Calculated properties

r2SCAN+rVV10 with HSE06 band edges gives the point defect $\mathrm{Nb_{Mo}}$ in MoS$_{2}$ (molybdenum(IV) sulfide) (space group P6$_{3}$/mmc) (remark: further charges may be stable; The perfect crystal gains by a distortion that a defect or a carrier set off in another calculation, so it is probably unstable at 0 K, and these numbers are for the undistorted form) a ZPL (e⁻ capture at q = 0) of 1.30 eV, a d$_{FC}$ (electron capture, initial charge state 0) of 0.02 eV, a peak photon energy emitted if electron capture by the 0 charge state is radiative of 1.29 eV and an emission FWHM at 300 K for electron capture in charge state 0 of 0.07 eV.